DFT results

GeHfO4 (Cmmm) was studied in r2SCAN meta-GGA, where its D_calc equals 7.963 g/cm3, its mean distance to the closest neighbouring atom equals 1.931 Å, its lattice constant a equals 6.498 Å, its b lattice parameter equals 6.638 Å, its c lattice constant equals 3.047 Å and its mean Hf-site bond distance (CN = 6) equals 2.066 Å. orthorhombic AlLa2Si (Pmc2_1) was studied in MACE-MPA-0 (machine-learned potential), where its V/N equals 27.1 A^3/atom. Within MACE-MPA-0 (machine-learned potential), cubic Ru2SnZr (Fm-3m) (+1% equibiaxial strain in (001)) is found to have a V/N of 17.0 A^3/atom. monoclinic ordered Hf0.5Ti2.5MoGa2 (C2/m) (+1.6% equibiaxial strain in (001)) was studied in PET-OMAD-S (machine-learned potential), where its E_strain equals 5.438 meV per atom and its ⟨σ∥⟩ (tension positive) equals 3.346 GPa. Within TPSS, orthorhombic Al3Rh (Cmcm) is found to have a V/N of 14.9 A^3/atom. Within DFT-LDA, monoclinic ordered Zn0.5Hg0.5S0.5Se0.5 (Cc) is found to have a V/N of 23.3 A^3/atom. trigonal ordered Hg0.25Cd0.75Se0.25Te0.75 (P3m1) was studied in r²SCAN50+SOC, where its calculated bandgap equals 2.55 eV. Within DFT (PBEsol), tetragonal Al2AsBP2 (I-4m2) is found to have a hole effective mass mh* harmonically averaged over directions of 0.288 m_e, a Voigt–Reuss–Hill shear modulus of 53.32 GPa, an E_VRH of 135.3 GPa, an elastic stiffness coefficient c11 of 175.9 GPa and an elastic stiffness coefficient c12 of 36.14 GPa.